First-principles data

Compound & Symmetry & Method & Shear modulus [GPa] & Elastic modulus [GPa] & Negative ratio of transverse to axial strain & Volumetric mass density [g/cm^3] & Hydrostatic bulk modulus [GPa] & A$_U$ \\
\hline
ordered BaMg$_{2.5}$Zn$_{2.5}$ & Pmmm, #47 & r²SCAN & 21.7 & 54.6 & 0.26 & 4.16 & 37.6 & 0.41 \\
ScInS$_2$ & R$\bar{3}$m, #166 & r²SCAN & 29.6 & 74.7 & 0.26 & 4.10 & 52.6 & 0.67 \\
Zr$_2$RuSi$_2$ & P4/mbm, #127 & r²SCAN & 90.6 & 232 & 0.28 & 6.78 & 177 & 1.0 \\
LaYPt$_2$Si$_2$ & P$\bar{3}$m1, #164 & r²SCAN & 41.4 & 111 & 0.34 & 8.81 & 110 & 0.30 \\